Calculated properties

Formula  Space group  Case  Functional  Remark  Result  observed
magnesium aluminium oxide spinel  -  -  HISS  -  calculated electronic band gap 8.37 eV  -
dicobalt silicide (Co₂Si)  Fm3̄m  -  DFT-r2SCAN  -  DOS within ~0.4 eV of EF 1.238 states/eV per atom  -
MnFeGa intermetallic  I4mm  -  DFT-r2SCAN  doubtful  elastic modulus C11 14.22 GPa; elastic modulus C12 260.9 GPa; elastic modulus C13 84.83 GPa; elastic modulus C33 136.4 GPa; elastic modulus C44 40.83 GPa  -
tantalum diboride (TaB₂)  Pmmn  -  BEEF-vdW  -  ΔEf -0.30 eV per atom  TaB2 (P6/mmm): formation enthalpy -50.2 kcal/mol
thortveitite-type indium pyrosilicate  -  -2.4% uniaxial strain along [010], other dimensions held  DFT-HSE06  -  calculated electronic band gap 4.87 eV  -
Sr4YSc7O16  Pm  at 8 GPa  DFT-r2SCAN  -  softest optical mode frequency at q = 0 (negative if unstable) 99.59 1/cm; ε∞ (isotropic average) 4.179; direction-averaged n(0) 2.044  -
chromium aluminum gallium carbide (Cr₆AlGa₂C₃)  C2/m  -  DFT-PBEsol  -  mixing energy relative to Cr₂AlC and Cr₂GaC in the R3̄m structure 0.342 meV atom⁻¹; isotropic Poisson ratio (VRH) 0.311; isotropic aggregate VP 6.737 km/s; transverse acoustic velocity vT in polycrystalline form 3.526 km/s; Debye temperature from elastic constants 528.9 K  -
NiPSe  P3m1  -  r2SCAN+rVV10  -  ΔEf -0.18 eV per atom  -
barium zinc germanide (BaZnGe)  P6₃/mmc  +1.6% biaxial strain in the (0001) plane  DFT-r2SCAN  -  DOS within ~0.2 eV of EF 0.148 states/eV per atom; energy relative to the unstrained structure 3.929 meV atom⁻¹; avg. in-plane stress (+ = tension) 1.478 GPa  -
Sc₄CuPd₃ intermetallic  P4/mmm  -  DFT-r2SCAN  -  ΔEf -0.78 eV per atom  -
ScZn₂ intermetallic  Fd3̄m  -  DFT-r2SCAN  -  mean atomic volume 16.6 Å³ per atom  -
potassium mercury tin selenide (K₂HgSnSe₄)  I4̄2m  at 4 GPa  DFT-r2SCAN  -  relative change in volume ΔV/V0 -12.04 %  -
Al6Si5  R-3c  -0.8% biaxial strain in the (0001) plane  DFT-r2SCAN  without LO-TO splitting  top zone-centre optical mode 434 1/cm  -
beta-tellurium(VI) oxide  -  -1.6% biaxial strain in the (10-10) plane  DFT-HSE06  -  calculated direct band gap 3.185 eV  -
Ti₄CuAgAl₆ intermetallic  C2/m  -  DFT-PBEsol  -  DOS within ~0.4 eV of EF 0.527 states/eV per atom  -
R-phase bismuth iron oxide  -  -1% biaxial strain in the (10-10) plane  DFT-HSE06  without LO-TO splitting  top zone-centre optical mode 679 1/cm  unstrained BiFeO3 (rhombohedral R3c): highest zone-centre phonon 525 cm⁻¹ (bulk sample, E mode, Raman spectroscopy)